According to DFT-r2SCAN, the (210) surface of HfO2 in Pbca has a surface energy σ of 1.3 J/m^2.

At the r2SCAN+rVV10 level, the (1-10) surface plane of triclinic ordered Cu2Sn0.5Si0.5Te3 in P1 shows a surface energy σ of 0.5 J/m^2.

According to DFT-r2SCAN, the (10-12) surface of NiAs2O6 in P-31m has a surface energy σ of 0.9 J/m^2.

According to r2SCAN+rVV10, the (110) surface plane of orthorhombic Cs2Sr3Ti4O11F2 in Amm2 (remark: perhaps lowered by a distortion) has a surface energy σ of 1.1 J/m^2.

According to r2SCAN+rVV10, the (20-1) surface of Y2O2(SO4) in C2/c has a surface energy σ of 1.0 J/m^2.

At the DFT-r2SCAN level, the (10-14) surface plane of rhombohedral Sc2N in R-3m shows a surface energy σ of 1.3 J/m^2.

At the DFT-r2SCAN level, the (110) surface plane of marcasite-type RuSb2 shows a surface energy σ of 1.3 J/m^2.

At the DFT-r2SCAN level, the (111) surface plane of monoclinic Hf8ON2 in C2/m shows a surface energy σ of 2.2 J/m^2.

According to DFT-r2SCAN, the (211) surface plane of cubic ScPt7 in Fm-3m has a surface energy σ of 1.9 J/m^2.

According to r2SCAN+rVV10, the (114) surface plane of tetragonal NaCu2SbS4 in I-4 (remark: may be polar) has a surface energy σ of 0.5 J/m^2.

According to DFT-r2SCAN, the (0001) surface plane of hexagonal YbAl3 in P63/mmc has a surface energy σ of 0.9 J/m^2.

According to DFT-r2SCAN, the (11-23) surface of Ru3IrGaGe3 in R3 has a surface energy σ of 1.7 J/m^2.

At the r2SCAN+rVV10 level, the (121) surface plane of orthorhombic TlReO4 in Pbcn shows a surface energy σ of 0.2 J/m^2.

According to DFT-r2SCAN, the (001) surface of anti-Ruddlesden-Popper Sr4P2O in I4/mmm has a surface energy σ of 0.6 J/m^2.

According to DFT-r2SCAN, the (01-13) surface plane of trigonal La4O4TeSe in P-3m1 has a surface energy σ of 0.7 J/m^2.

According to DFT-r2SCAN, the (0001) surface plane of rhombohedral Sc15HfO24 in R-3 has a surface energy σ of 1.1 J/m^2.

According to DFT-r2SCAN, the (131) surface of SmNi4Si in Cmmm (no spin) has a surface energy σ of 1.9 J/m^2.

According to DFT-r2SCAN, the (041) surface plane of orthorhombic V3Be2Si in Cmcm has a surface energy σ of 3.0 J/m^2.

According to DFT-r2SCAN, the (102) surface plane of tetragonal ordered RhIn0.5Al0.5 in P4/mmm has a surface energy σ of 1.6 J/m^2.

At the r2SCAN+rVV10 level, the (0001) surface of Rh2Sn3S3 in R-3 shows a surface energy σ of 1.2 J/m^2.

At the DFT-PBEsol level, the (301) surface plane of monoclinic Co10Ni2BP11 in Pm (without spin polarization) shows a surface energy σ of 1.6 J/m^2.

At the DFT-r2SCAN level, the (321) surface plane of cubic Sr4Zn4Ge19 in I-43m (remark: may be polar) shows a surface energy σ of 0.8 J/m^2.

At the DFT-r2SCAN level, the (11-20) surface plane of rhombohedral W3TeS5 in R3m shows a surface energy σ of 1.6 J/m^2.

At the DFT-r2SCAN level, the (01-12) surface plane of rhombohedral Sc2Mg7 in R3m shows a surface energy σ of 1.0 J/m^2.